Computed values

Within HSE06, Ho2CuS (Cmcm) (remark: without scattering by electrons; metallic, and in good metals electrons carry most of the heat; the lattice part leaves out scattering by electrons, so may be too high) is found to have a κ_L along a at room temperature (HSE06, BTE) of 6.48 W/(m·K), a HSE06 phonon thermal conductivity in the b direction at room temperature from Boltzmann transport theory of 1.96 W/(m·K), a component of the lattice thermal conductivity tensor along c at room temperature (DFT-HSE06, BTE) of 6.94 W/(m·K), an average lattice thermal conductivity without isotope scattering at room temperature from the Boltzmann transport equation using HSE06 of 5.16 W/(m·K) and a maximum directional lattice thermal conductivity κ_lat at room temperature (BTE with HSE06 force constants) of 6.94 W/(m·K). Within Boltzmann equation in r2SCAN, ilmenite-type calcium metastannate is found to have a fraction of the phonon thermal conductivity carried by interband tunneling at room temperature (r2SCAN BTE) of 2.30 %, a ratio of κ_L in the most conductive direction to that in the least conductive at room temperature (Boltzmann transport, r²SCAN) of 1.45, a lowest directional κ_L at room temperature (r2SCAN) of 9.50 W/(m·K), a mean fractional phonon linewidth at room temperature from r²SCAN Boltzmann transport calculations of 1.48 % and an average κ_L at room temperature (BTE, r2SCAN) of 12.39 W/(m·K). Measurements on CaSnO3 (Pnma) find a thermal conductivity of 0.0302 W/(cm K) (ceramic, 317.9 K, sample density 5.08 g/cm3, water absorption 0.57%, longitudinal heat flow). strontium tellurite (R-3) was studied in HSE06, where its calculated E_gap equals 4.8 eV. rubidium hexachloroplumbate(IV) (Fm-3m) was studied in r2SCAN, where its compression modulus equals 14 GPa. Within r2SCAN, the (201) surface of Cu4Se5S (Pmmn) is found to have a surface energy σ of 0.3 J/m². Within r2SCAN, the (21-31) surface plane of PrNiZn (P-62m) (spin-restricted) is found to have a surface energy σ of 1.2 J/m². Bi2NiTcO6 (C2/c) was studied in r2SCAN+U, where its V/N equals 13 Å³/atom. V3Si2O8 (Cmce) was studied in r2SCAN+U+rVV10, where its total magnetic moment per atom equals 0.0 Bohr magnetons per atom.